| Compound | System | Functional | Remark | Nuclear quadrupole coupling constant C_Q of ¹⁷O [MHz] | EFG tensor asymmetry |
|---|---|---|---|---|---|
| amorphous InGaZnO4 of low density (5.24 g/cm³) | O atom (bonded to 2 In, 1 Ga and 1 Zn; 3.96 Å from the defect) at interstitial H (charge +1; as a hydroxyl; nearest metals Zn at 2.4 Å, In at 2.5 Å, In at 2.7 Å, In at 2.7 Å and Zn at 3.6 Å) | r²SCAN | such values missed their lab check; a learned potential made the glass | 2.43 | 0.84 |